Calculated properties

| Crystal | Symmetry | Case | Method | Mean distance from B to 3 C neighbours (for the defect's B) [Å] | Net spin moment [μB] |
|---|---|---|---|---|---|
| C (carbon) | Fd-3m | B-Sn pair (B(C)–Sn(C)), charge 0, C3v symmetry | r²SCAN | 1.531 | 1 |